First-principles data

[r2SCAN+U] Na₂CaMoF₈ [Pmmm, orthorhombic]: nearest-neighbour bond length d(Mo–F) = 2.03 angstrom, nearest-neighbour bond length d(Ca–F) = 2.26 angstrom, nearest-neighbour bond length d(Na–F) = 2.26 angstrom
[r2SCAN+rVV10] BaLaAgS₃ [Pnma, orthorhombic]: nearest-neighbour bond length d(Ag–S) = 2.52 angstrom, nearest-neighbour bond length d(La–S) = 2.89 angstrom, nearest-neighbour bond length d(Ba–S) = 3.14 angstrom
[r²SCAN] CaLaIn₂ [Fm3̄m, cubic]: nearest-neighbour bond length d(Ca–In) = 3.38 angstrom, nearest-neighbour bond length d(La–In) = 3.38 angstrom
[r²SCAN] Nb₃V₃Sb₂ [Pmm2, orthorhombic]: nearest-neighbour spacing d(V–V) = 2.51 angstrom, nearest-neighbour bond length d(Nb–V) = 2.54 angstrom, nearest-neighbour spacing d(Nb–Nb) = 2.58 angstrom, nearest-neighbour bond length d(V–Sb) = 2.83 angstrom
[r²SCAN] Y₃Ir₂Pd [Cmmm, orthorhombic]: nearest-neighbour bond length d(Y–Ir) = 2.96 angstrom, nearest-neighbour bond length d(Y–Pd) = 2.98 angstrom
[r²SCAN] LaNi₃Si [P4mm, tetragonal]: nearest-neighbour bond length d(Ni–Si) = 2.28 angstrom, nearest-neighbour bond length d(La–Ni) = 3.00 angstrom
[r²SCAN] YZrAs [P4/nmm, tetragonal]: nearest-neighbour bond length d(Zr–As) = 2.90 angstrom, nearest-neighbour bond length d(Y–As) = 3.02 angstrom
[r²SCAN] Y6CuS5 [C2/m]: nearest-neighbour bond length d(Y–Cu) = 2.74 angstrom, nearest-neighbour bond length d(Y–S) = 2.78 angstrom